Calculated properties

compound  symmetry  system  experiment  method  remark  result
BaSc2Te4  Pnma  La on Ba's site  -  r2SCAN+rVV10 with HSE06 band edges  -  donor level (1+/0) above E$_{v}$ 1.02 eV; donor level (1+/0) below E$_{c}$ 0.02 eV
Cu4 Ni1 S7 Si2($\bar{1}$11)  P1, no. 1  Cu-terminated, with S and SiS beneath and, on the other side, S-terminated, with Ni beneath  -  DFT-r2SCAN  -  mean surface excess energy per unit area 0.59 J/m2; mean tensile surface stress τ (in-plane average) 0.2 N/m
As2 S1 Se2  C2/m, no. 12  $\mathrm{S_{Se}}$, site 4i at 0.27 0 0.33, in the growth that favours it most  -  r2SCAN+rVV10 with HSE06 band edges  -  midgap formation energy 0.10 eV
rutile-type NiF$_{2}$(100)  -  F-terminated, with Ni beneath  -  r2SCAN+U  -  out-of-plane displacement of outer fluorine atoms (positive away from the slab centre) 0.03 Å
Ca6ZrSe8  Fm-3m  (210) surface, ending in Se over 2 Ca (out of Ca4Se2), Se, ZrSe2 (out of Ca2ZrSe2) and Se, from the bulk band edges  -  DFT-HSE06  -  electron affinity 3.09 eV
B5 O12 Tm3  Pmna, no. 53  $\mathrm{C_{O}}$, site 4g at 0.25 0.34 0.25, in the growth that favours it most  -  r2SCAN with HSE06 band edges  further charges may be stable  ΔE$_{f}$(q = -2) with the Fermi energy at the VBM 12.48 eV
Al2O3  Pna21  Cl on O's site, site 4a at 0.02 0.17 0.14, in the growth that favours it most  -  r2SCAN with HSE06 band edges  -  ΔE$_{f}$(q = +1) with the Fermi energy at the VBM -1.85 eV
Te2O3F2  P-1  N on O's site, site 2i at 0.39 0.15 0.07  -  r2SCAN+rVV10 with HSE06 band edges  further charges may be stable  PL band width W(300 K) for electron capture by the 0 state 0.67 eV
chalcopyrite CuInS$_{2}$(001)  I$\bar{4}$2d, no. 122  terminated by a half layer of CuIn, with 2 S beneath, from the bulk band edges  CuInS2 (I-42d): ionisation energy 5.05 eV  DFT-HSE06  -  E$_{vac}$ − E$_{VBM}$ 4.88 eV
ordered Hg$_{0.25}$Cd$_{0.75}$Cl$_{2}$  R$\bar{3}$m, no. 166  $\mathrm{Li_{Cd}}$  -  r2SCAN+rVV10 with HSE06 band edges  further charges may be stable  acceptor level (0/1-) above E$_{v}$ 1.22 eV; acceptor level (0/1-) below E$_{c}$ 2.56 eV
WS$_{2}$ (tungsten sulfide)  P6$_{3}$/mmc, no. 194  As interstitial migration, bulk 2H, charge state -1  -  DFT-r2SCAN  In r2SCAN a form with the displaced host atom further from the guest, or the host further rearranged, lies up to 0.3 eV below the lowest compact form  energy barrier for migration within the (0 0 1) plane 0.86 eV
Bi14Mo5O36  C2  (100) surface, ending in BiO over O, from the bulk band edges  -  DFT-r2SCAN  -  E$_{vac}$ − E$_{VBM}$ 6.28 eV
m-ZrO$_{2}$  -  $\mathrm{Ti_{Zr}}$–$\mathrm{N_{O}}$ complex  -  DFT-HSE06  N_O–Ti_Zr(+7) may not be converged; the host may rearrange around Ti_Zr(+2)  E$_{b}$ (positive = bound) for ($\mathrm{N_{O}}$-$\mathrm{Ti_{Zr}}$)$^{•••••••}$ formed from $\mathrm{N_{O}}^{•••••}$ + $\mathrm{Ti_{Zr}}^{••}$ 0.98 eV
Bi$_{2}$Ir$_{2}$O$_{7}$ pyrochlore  -  $\mathrm{V_{O}}^{×}$, site 8a at 0.12 0.12 0.12, O-rich  -  DFT-r2SCAN  -  defect formation enthalpy ΔH$_{f}$ 1.67 eV
NiAl0.733Ga0.267  Pm-3m  random alloy  -  DFT-r2SCAN  -  volume per atom 11.8 Å3/atom
baddeleyite-type HfO$_{2}$  -  $\mathrm{Cu_{i}}$–$\mathrm{Sc_{Hf}}$ complex  -  PBE0  -  double donor level (2+/1+) above E$_{v}$ 1.25 eV; donor level (1+/0) above E$_{v}$ 3.18 eV; transition level (0/2-) above E$_{v}$ 5.44 eV